{"compound": "amorphous Si₄₄O₆₆ cell representing SiOₓ at x = 1.5", "system": "one triplet O2 molecule, at one cell's bottleneck, in a ring of 7 Si and 5 O atoms, centred 1.99 Å from the nearest atom of the undisturbed glass, closest contact O to O 2.43 Å, at the transition state", "method": "r²SCAN+rVV10", "remark": "the glass is a bond-switching model; the search can miss sites where the gas takes an electron or reacts", "atoms-in-molecules (AIM) net molecular charge [e]": -0.06, "fraction of the free-molecule spin retained on the molecule": 0.97, "internuclear distance of the molecule's bond [Å]": 1.228, "maximum host-atom displacement [Å]": 0.46, "glass-network distortion energy ΔE_dist [eV]": 0.43}
{"compound": "amorphous Ga-Zn oxide (Ga:Zn = 1:5)", "system": "Zn atom (bonded to 4 O at 1.91 to 2.08 Å), defect-free, quenched sample 7", "method": "r²SCAN with semicore states", "remark": "such values missed their lab check; a learned potential made the glass", "C_Q (e²qQ/h) of ⁶⁷Zn [MHz]": -25.9}
{"compound": "3C-SiC", "space_group": "F4̄3m, no. 216", "system": "Mg-on-Si substitution, N↑ − N↓ equivalent to 3 μB at q = +1 and 2 μB at q = 0", "method": "r²SCAN + one-dimensional multiphonon theory with HSE06 coupling", "remark": "such values missed their lab check badly, and real capture can be far faster", "direct multiphonon hole capture cross-section at 300 K, charge state 0 [cm²]": 4.9e-15}
{"compound": "densified non-crystalline SiO₂", "system": "one NO molecule, at one cell's bottleneck, in a ring of 10 Si and 10 O atoms, centred 2.04 Å from the nearest atom of the undisturbed glass, closest contact N to O 2.23 Å", "method": "rev-vdW-DF2 on r²SCAN+rVV10 geometries", "remark": "not checked against measurements; the glass is a bond-switching model; the search can miss sites where the gas takes an electron or reacts", "permeation energy barrier ΔE_perm (top of the easiest pathway through the glass, with the free gas as zero) [eV]": 1.62, "E_a for diffusion (highest transition state on the easiest route through the glass vs. the most stable site) [eV]": 1.71}
{"compound": "initially adsorbate-free p(2×2) buckled-dimer Si₀.₅Ge₀.₅(100), bearing 6.5 adsorbed F atoms per nm²", "system": "removal of one surface atom as SiF4(g), surface unit cell of 1.23 nm²", "method": "HSE06//r²SCAN+rVV10", "remark": "not checked against measurements; a rebuilt layer, which a real surface needn't reach; an upper bound; one random arrangement of the alloy", "removal energy at the easiest site found, with any ligands taken from the surface [eV]": 1.55}
{"compound": "bare Ru(0001)", "system": "Cr atom (bonded to 6 C, and to 3 Ru of the surface) of intact adsorbed Cr(CO)6, coverage 0.99 per nm²", "method": "PBEsol ΔSCF on r²SCAN+rVV10 geometries", "remark": "its lab check passed, but had no case like this; its calibration, in a metal, may not carry over; at best metastable, as a reacted form is lower; less sure for a transition metal in a compound", "Cr 2p3/2 BE (vs. E_F, one-point calibration to experiment) [eV]": 574.33}
{"compound": "a-InGaZnO (In:Ga:Zn = 5:1:3)", "system": "O atom (neighbours Ga at 1.83 Å (which has 4 O), In at 2.08 Å (6 O), In at 2.14 Å (5 O), In at 2.34 Å (6 O); 2.61 Å from the defect) at interstitial H (charge -1; as H on metal; nearest metals In at 2.0 Å, In at 2.0 Å, Zn at 2.6 Å, Zn at 3.0 Å and Ga at 3.2 Å)", "method": "HSE06 on r²SCAN geometries", "remark": "such values missed their lab check; a learned potential made the glass; usually not the lowest form at this charge; the sign means little, as η is near 1", "¹⁷O QCC (C_Q) [MHz]": -2.94, "electric-field-gradient (EFG) asymmetry η": 0.97}
{"compound": "α-Bi₂Te₃", "system": "Pd-on-Bi substitution", "method": "DD-RSH-CAM", "closest palladium–tellurium distance, charge state -2 [Å]": 2.79, "Δr(Pd) from the lattice site, q = -2 [Å]": 0.17, "closest palladium–tellurium distance, charge state -3 [Å]": 2.65, "Δr(Pd) from the lattice site, q = -3 [Å]": 1.65}
{"compound": "Ru transport along the coincidence interface of Cu(111) with TaN(0001) of WC type, N-terminated", "system": "4:3 surface unit cells, twist angle 30°, in-plane strain in TaN of -0.6% and -0.6%", "method": "DFT (r2SCAN)", "remark": "this method missed its lab check; an idealized interface", "E_m of the substitutional Ru–Cu vacancy pair along [1̄01] [eV]": 1.39, "E_m of the substitutional Ru–Cu vacancy pair along [12̄1] [eV]": 1.39}
{"compound": "Cl elimination from cyclo[CH(SiCl₂)CHCHCHCH]* to cyclo[CH(SiCl)CHCHCHCH]* + Cl* on C49-TiSi₂(021) with Si termination (axes a < c < b)", "method": "r²SCAN+rVV10//rev-vdW-DF2", "remark": "the same calculation in rev-vdW-DF2 missed its lab check", "E_TS − E_IS, with the adsorbed reactant as initial state [eV]": 0.35}
{"compound": "Si dangling bond with two Si and one O back bonds near the Si(001)/HfO₂ interface", "system": "0.6 Å into the Si from interface 2, the lower (001) face of Si against HfO2, total charge 0, reaction: Si-H + H2O → Si-OH + H2", "method": "r²SCAN+rVV10", "remark": "one path at one site in one model; not checked against measurements", "forward barrier height [eV]": 1.67, "activation energy of the reverse reaction [eV]": 2.54, "E_FS − E_IS [eV]": -0.87}
{"compound": "monoclinic ZrO₂", "system": "complex of a F-on-O substitution and a Hf-on-Zr substitution, charge +1, on the O site with 3 Zr at 2.05 to 2.16 Å, atom: Hf with 6 O at 2.04 to 2.22 Å and 1 F at 2.15 Å, part of the defect", "method": "HSE06 ΔSCF on r²SCAN geometries", "remark": "such values missed their lab check, which had only other elements; the frozen core may make Hf's shifts 10 to 20% too large", "Hf 4f binding energy minus that of hafnium substituting for zirconium in charge state 0 [eV]": 0.41}
{"compound": "Zr", "space_group": "P63/mmc", "system": "Li migration by the vacancy mechanism, on Zr's site, paired with a vacancy of Zr", "method": "optB86b-vdW on r²SCAN geometries", "remark": "the same calculation in r2SCAN missed its lab check on differences between solutes", "Q with thermal equilibrium vacancies [eV]": 2.65, "Q at fixed vacancy concentration [eV]": 0.48}
{"compound": "the reaction CHCHCCH* → C2H2* + CHC* on Al-terminated NiAl(100)", "method": "RPBE//rev-vdW-DF2", "remark": "not checked against measurements", "ΔE_rxn (species adsorbed separately) [eV]": 0.27}
{"compound": "CH₂CHCHCH₂ adsorbed on the Ir(100) surface", "method": "optB88-vdW//rev-vdW-DF2", "remark": "the same calculation in rev-vdW-DF2 missed its lab check", "ΔE_ads (negative for stable adsorption) [eV]": -2.94, "formation energy referenced to gas-phase CH₄ and H₂ [eV]": 1.76}
{"compound": "gold cluster (n = 6) on a bare InP(110) substrate", "system": "best structure from the search, no reaction with the substrate", "method": "DFT-PBEsol", "remark": "the same calculation in r2SCAN+rVV10 missed its lab check; rests on an intact structure that is metastable against reacting with the surface; the program warned about an electronic state; the flat form isn't level", "cluster binding energy per atom vs. separated adatoms on the surface (positive = bound) [eV]": 0.68}
{"compound": "NbN", "space_group": "P-6m2", "system": "Hf migration by the vacancy mechanism, on Nb's site, paired with a vacancy of Nb", "method": "PBEsol on r²SCAN geometries", "remark": "not checked against measurements; activation energies built on it missed their lab check", "migration barrier within the (001) plane [eV]": 3.14, "upper limit on the migration energy for diffusion in all three dimensions [eV]": 3.31, "energy of the highest solute–vacancy exchange transition state above the lowest-energy solute–vacancy pair [eV]": 2.67}
{"compound": "AlN", "system": "Os-on-Al substitution, charge state -1, S = 1, approximately C_3v symmetry", "method": "PBEsol on HSE06 geometries", "N↑ − N↓ summed over all Al atoms [electrons]": 0.25, "N↑ − N↓ summed over all N atoms [electrons]": 0.56, "N↑ − N↓ summed over all Os atoms [electrons]": 1.19}
{"compound": "the gas-phase oxidative addition Ir(acac)(cod) + N2H4 → Ir(acac)(NH2)2(cod)", "system": "acac: acetylacetonate, cod: 1,5-cyclooctadiene", "method": "ωB97X-D3(BJ)", "internuclear distance R(N–N) of the broken bond in the product structure [Å]": 2.70, "MBO of the cleaved N–N bond in the product": 0.00, "shorter new Ir-N bond length in the product [Å]": 2.03, "shorter new Ir-N bond in the product, Mayer bond order": 1.02, "bond length of the longer of the newly formed Ir-N bonds in the product [Å]": 2.05, "Mayer BO of the longer new Ir-N bond in the product": 1.07}
{"compound": "bare Al(111)", "system": "ordered monolayer of the phosphonic acid C11H23O3P (R-PO(OH)2 → RPO3H* + ½ H2, R = undec-10-enyl), 3.63 molecules per nm², 1 per cell", "method": "rev-vdW-DF2", "number of gauche defects in the chains [per cell]": 0, "avg. no. of bonds to substrate [per molecule]": 2, "average distance from the adsorbate's O to the surface Al atoms it is bonded to [Å]": 1.94}
{"compound": "InGaZnO₄", "space_group": "P2/m, no. 10", "system": "complex of a N-on-O substitution and a N-on-O substitution, Ga and Zn ordered in rows, charge +1, spin 1/2, on the O site with 2 Ga and 2 Zn at a mean 1.99 Å and the O site with 2 Ga and 2 Zn at a mean 1.99 Å, about C2h symmetry, nucleus: Zn with 4 O at 1.97 to 2.25 Å and 1 N at 2.29 Å, 2.29 Å from the atom with the most spin, mean of 4 alike", "method": "DD-PBE0 on HSE06 geometries", "C_Q(⁶⁷Zn) [MHz]": 17.2, "Voronoi spin population of the atom [electrons]": 0.023}
{"compound": "amorphous oxide of In and Zn in the atomic ratio 1:3", "system": "O atom (bonded to 3 In and 1 Zn; 3.12 Å from the defect) at an O vacancy (charge +2; the missing O was bonded to 1 In and 3 Zn; nearest metals Zn at 2.1 Å, Zn at 2.1 Å, In at 2.5 Å, Zn at 2.8 Å and In at 3.3 Å)", "method": "DFT (r2SCAN)", "remark": "such values missed their lab check; a learned potential made the glass", "¹⁷O QCC (C_Q) [MHz]": 2.32, "electric-field-gradient (EFG) asymmetry η": 0.54}
{"compound": "Si₂H₆* → SiH₃SiH₂* + H* on Rh(211) precovered with 5.6 Cl/nm²", "system": "1.07 nm² surface supercell", "method": "optB88-vdW//rev-vdW-DF2", "remark": "the same calculation in rev-vdW-DF2 missed its lab check on clean surfaces' barriers; an adsorbed state may be short-lived; only a state on top of the layer, and a chemisorbed one may have been missed; it may split as it lands; the saddle has no imaginary mode on a rigid slab; the saddle is mainly another motion than the bond's breaking", "E_TS − E_IS, with the adsorbed reactant as initial state [eV]": 0.08}
{"compound": "loss of one H atom from adsorbed SiHI to the Co/Si-terminated CoSi₂(110) surface, leaving SiI* and H*", "method": "rev-vdW-DF2", "Si-H bond length in the transition state (breaking bond) [Å]": 2.24, "ν‡ (magnitude of the imaginary frequency, fixed slab) [cm⁻¹]": 317, "Q_ads^TS (Bader, net) [e]": 0.09, "zero-point energy contribution to the forward activation barrier [eV]": -0.04}